Calculated properties

DFT-HSE06 gives B substituting for N (next to 3 Hf, 2 Ti and 1 Zr) in Hf5ZrTi2N4 [P1] (1 in 12) a substitution energy of 2.26 eV.
SevenNet-0 (machine-learned potential) gives Ga at the Si position in beta-zirconium monosilicide (1-in-12 replacement) a substitution energy of 0.56 eV.
MACE-MPA-0 (machine-learned potential) predicts that P at the C position (next to 6 Ta) in C5 Mo1 Ta2 Zr2 [Cm, monoclinic] (1-in-15 replacement) has a substitution energy of 0.59 eV.
DFT-HSE06 gives Zn at the Al position (site 2 of 3) in Al3 Ga1 In1 N5 [Cm, monoclinic] (1-in-9 replacement) (remark: doubtful: it includes the strain energy of another functional's geometry) a substitution energy of 5.05 eV.
DFT-r2SCAN predicts that S at the O position (site 1 of 4) in vesignieite BaH2Cu3V2O10 [C2/m, monoclinic] (1-in-20 replacement) (remark: not the ground state) has a substitution energy of 2.59 eV.
DFT-PBEsol gives In substituting for Ge (site 2 of 3) in La2PdAu3Ge4 [P-4m2] (1 in 16) (remark: doubtful) a substitution energy of 0.08 eV.
N12 gives Ga at the Ge position in Ge12 Pt4 Sr1 [Im-3, cubic] (1-in-24 replacement) (remark: doubtful: it includes the strain energy of another functional's geometry) a substitution energy of 0.08 eV.
r2SCAN+D3(BJ)-ATM gives Ru at the Cu position (next to 4 Al and 4 Cu) in β1-Cu3Al [Fm-3m, cubic] (1-in-24 replacement) (remark: doubtful) a substitution energy of -0.18 eV.
SOGGA predicts that Ti at the Nb position in ordered Ta0.5Nb0.5 [Fd-3m, cubic] (1-in-16 replacement) has a substitution energy of 0.09 eV.
r2SCAN+SOC predicts that Ir at the Pt position in 1T-platinum(IV) selenide (1-in-18 replacement) (remark: doubtful: it includes the strain energy of another functional's geometry) has a substitution energy of 0.12 eV.
DFT (LDA) predicts that Bi at the Te position in Ga2 Se1 Te2 [Cm, monoclinic] (1-in-14 replacement) (remark: doubtful: it includes the strain energy of another functional's geometry) has a substitution energy of 1.13 eV.
DFT-r2SCAN predicts that Hg at the Al position (3-fold site) in Al5 La1 Rh1 [P4/mmm, tetragonal] (1-in-20 replacement) (remark: doubtful) has a substitution energy of 0.85 eV.